When ordered Hf0.5Zr0.5O2 (P-4m2) ([001]–[110] shear strain: +4.5%) is calculated with PBEsol, the energy relative to the unstrained cell is 2.126 meV/atom and the shear stress is 1.410 GPa. When Al3As2Sb (I-4m2) (biaxially strained by -3% in the (001) plane) is calculated with r²SCAN, the energy relative to the unstrained cell is 16.06 meV/atom and the mean in-plane stress, positive in tension is -3.555 GPa. When half-Heusler ZrNiGe (biaxially strained by +1.5% in the (001) plane) is calculated with SG4, the energy relative to the unstrained cell is 6.474 meV/atom and the mean in-plane stress, positive in tension is 4.237 GPa. We ran EAM (force field) on ZrTiPd (P4/nmm) (-0.8% biaxial strain in the (001) plane) (remark: doubtful: it relaxed to a cell whose proportions differ from the given one's by over 8%) and found that its energy relative to the unstrained cell is 0.260 meV/atom and its mean in-plane stress, positive in tension is -0.262 GPa. We ran MACE-MPA-0 (machine-learned potential) on L12 Pt3Sn (biaxially strained by +1% in the (111) plane) and found that its energy relative to the unstrained cell is 2.443 meV/atom and its mean in-plane stress, positive in tension is 2.303 GPa. When Ni2Ga2Sn (P-3m1) (biaxially strained by -1.5% in the (0001) plane) is calculated with HSE03 (remark: doubtful), the energy relative to the unstrained cell is 5.090 meV/atom. When CdAl2SeTe3 (P1) (-1.5% uniaxial strain along [010]) is calculated with PBEsol, the energy relative to the unstrained cell is 0.617 meV/atom and the uniaxial stress, positive in tension is -0.433 GPa. We ran PET-OMat-S+D3(BJ) (machine-learned potential) on rock-salt gallium nitride (Fm-3m) (-3% biaxial (111) strain at constant perpendicular cell length) and found that its energy relative to the unstrained cell is 32.21 meV/atom and its mean in-plane stress, positive in tension is -19.21 GPa. When beta-BaHfP2O8 (biaxially strained by -1.5% in the (0001) plane) is calculated with r²SCAN, the energy relative to the unstrained cell is 5.052 meV/atom and the mean in-plane stress, positive in tension is -3.636 GPa. When CsBe4P3 (P4/mmm) (ε = +2% along [100], all other strain components zero) is calculated with PBEsol, the energy relative to the unstrained cell is 2.993 meV/atom and the uniaxial stress, positive in tension is 2.887 GPa. We ran rVV10 on Ga4TeSeS2 (Cm) (biaxially strained by +1% in the (100) plane) and found that its energy relative to the unstrained cell is 1.519 meV/atom and its mean in-plane stress, positive in tension is 0.917 GPa. When zinc-blende Si0.5Ge0.5 (uniaxial [110] strain of +2.25%) is calculated with GFN1-xTB (tight binding), the energy relative to the unstrained cell is 3.625 meV/atom and the uniaxial stress, positive in tension is 2.217 GPa. When Sc3BiSeTe5 (Cm) (+2% biaxial strain in the (100) plane) is calculated with r2SCAN+rVV10, the energy relative to the unstrained cell is 6.382 meV/atom and the mean in-plane stress, positive in tension is 1.645 GPa. When Zn2HgSe2Te (Cm) ([100]–[010] shear strain: +1.5%) is calculated with Stillinger-Weber (force field), the energy relative to the unstrained cell is 0.474 meV/atom and the shear stress is 0.351 GPa. When wurtzite gallium phosphide (P63mc) (+1.5% biaxial (10-10) strain at constant perpendicular cell length) is calculated with LDA, the energy relative to the unstrained cell is 5.978 meV/atom and the mean in-plane stress, positive in tension is 3.130 GPa. When BeGeN2 (I-42d) (+0.8% biaxial strain in the (001) plane) is calculated with r²SCAN, the energy relative to the unstrained cell is 1.175 meV/atom and the mean in-plane stress, positive in tension is 2.814 GPa. When SrCaSc4O8 (F-43m) (biaxially strained by +0.75% in the (110) plane) is calculated with PET-OMat-S (machine-learned potential), the energy relative to the unstrained cell is 0.899 meV/atom and the mean in-plane stress, positive in tension is 1.499 GPa. We ran PBEsol on orthorhombic cadmium stannate (uniaxial [001] strain of +1.5%) and found that its energy relative to the unstrained cell is 1.708 meV/atom and its uniaxial stress, positive in tension is 2.864 GPa. We ran LDA on HgZn3SeTe3 (Pmm2) ([100]–[010] shear strain: +2.25%) and found that its energy relative to the unstrained cell is 0.641 meV/atom and its shear stress is 0.333 GPa. We ran r2SCAN+D3(BJ)-ATM+SOC on Rb2AuCuSe2 (C2/m) (uniaxial [001] strain of -2%) and found that its energy relative to the unstrained cell is 2.004 meV/atom and its uniaxial stress, positive in tension is -0.998 GPa. When lithium hydride (R3m) (-4.5% biaxial (0001) strain at constant perpendicular cell length) is calculated with BEEF-vdW, the energy relative to the unstrained cell is 13.47 meV/atom and the mean in-plane stress, positive in tension is -6.048 GPa. We ran LDA on hawleyite (cadmium sulfide) (ε = +2% along [001], all other strain components zero) and found that its energy relative to the unstrained cell is 2.374 meV/atom and its uniaxial stress, positive in tension is 1.539 GPa. We ran r²SCAN on InAlN2 (R3m) (+1.6% biaxial strain in the (10-10) plane, other dimensions held) and found that its energy relative to the unstrained cell is 8.113 meV/atom and its mean in-plane stress, positive in tension is 6.270 GPa. We ran r2SCAN+D3(BJ)+SOC on In2Ga2S3Se (R3m) (biaxially strained by +1% in the (0001) plane) and found that its energy relative to the unstrained cell is 1.676 meV/atom and its mean in-plane stress, positive in tension is 1.075 GPa. We ran WC on Rb3RhH6 (Fm-3m) (uniaxial [110] strain of -0.8%) and found that its energy relative to the unstrained cell is 0.089 meV/atom and its uniaxial stress, positive in tension is -0.256 GPa. We ran PET-OMat-S+D3(BJ) (machine-learned potential) on Ga2Al2BP5 (R3m) (biaxially strained by +0.5% in the (10-10) plane) and found that its energy relative to the unstrained cell is 0.548 meV/atom and its mean in-plane stress, positive in tension is 0.968 GPa. When rhombohedral boron nitride (ε = +2% along [11-20], all other strain components zero) is calculated with LDA, the energy relative to the unstrained cell is 9.697 meV/atom and the uniaxial stress, positive in tension is 17.94 GPa. We ran LAK on PbB2SnO6 (R-3) (ε = +3% along [0001], all other strain components zero) and found that its energy relative to the unstrained cell is 3.153 meV/atom and its uniaxial stress, positive in tension is 3.284 GPa. When YAgSeS (P3m1) (biaxially strained by -1% in the (0001) plane) is calculated with CHGNet 0.3.0 (machine-learned potential), the energy relative to the unstrained cell is 0.612 meV/atom and the mean in-plane stress, positive in tension is -0.399 GPa. We ran PET-OMat-S (machine-learned potential) on RbBeCl3 (Cmc21) (ε = +2.4% along [001], all other strain components zero) and found that its energy relative to the unstrained cell is 1.500 meV/atom and its uniaxial stress, positive in tension is 0.654 GPa. When Na2ZnSiS2Se2 (Fmm2) (+2.4% biaxial (010) strain at constant perpendicular cell length) is calculated with PBEsol, the energy relative to the unstrained cell is 8.317 meV/atom and the mean in-plane stress, positive in tension is 2.188 GPa. When rock-salt barium oxide (+1% biaxial (001) strain at constant perpendicular cell length) is calculated with rigid-ion Morse (force field), the energy relative to the unstrained cell is 1.932 meV/atom and the mean in-plane stress, positive in tension is 1.443 GPa.